- S₃TiV in P2₁/m: GGA-PBEsol (remark: doubtful: it relaxed to a cell whose proportions differ from the given one's by over 8%) density of states within about 0.4 eV of the Fermi level 0.603 states/eV per atom
- Rh₃Zn in I4/mmm, neutral zinc-on-rhodium antisite defect (site 1 of 2), 32 atoms per supercell: r²SCAN density of states within about 0.4 eV of the Fermi level 0.854 states/eV per atom
- A15 GeNb₃ in Pm-3n, scandium dopant on a germanium site, substitution level 1/8: HISS density of states within about 0.4 eV of the Fermi level 0.725 states/eV per atom
- ordered Hf₃Te₀.₂₅S₀.₇₅ in P1: HSE density of states within about 0.4 eV of the Fermi level 0.469 states/eV per atom, energy of mixing from Hf3Te and Hf3S in the I-4 structure 21.91 meV/atom
- NbVAl6 in P4/mmm, neutral Al vacancy (next to 8 Al and 4 V), 32-atom cell: HSE density of states within about 0.4 eV of the Fermi level 0.319 states/eV per atom
- Co₇Ni₅Pd₄ in Pmm2: DFT-LDA density of states within about 0.4 eV of the Fermi level 1.216 states/eV per atom, spin polarisation near the Fermi level -68.18 %, largest spin moment on one atom 1.785 μB
- NbRh in P4/mmm, cobalt dopant on a niobium site, substitution level 1/16: GGA-PBEsol density of states within about 0.4 eV of the Fermi level 0.813 states/eV per atom
- MoS₃TaTe in Pm, chlorine dopant on a sulfur site (site 1 of 6), substitution level 1/12: optB88-vdW density of states within about 0.4 eV of the Fermi level 0.502 states/eV per atom
- In₃Mg₂Y in C2/m: HSE density of states within about 0.4 eV of the Fermi level 0.342 states/eV per atom
- ScTi2Ir9 in P4/mmm, Ag substituting for Ir (site 1 of 4), 5.56% Ag: TM density of states within about 0.4 eV of the Fermi level 0.809 states/eV per atom
- HfTe2 in P63mc, neutral Hf interstitial, 24-atom cell: r²SCAN+rVV10 density of states within about 0.4 eV of the Fermi level 0.414 states/eV per atom
- Ba₂BiNiO₆ in Fm-3m, manganese dopant on a nickel site, substitution level 1/4: OFR2 density of states within about 0.4 eV of the Fermi level 0.310 states/eV per atom, spin polarisation near the Fermi level 8.48 %, net spin moment of the cell 3.139 μB, largest spin moment on one atom 2.755 μB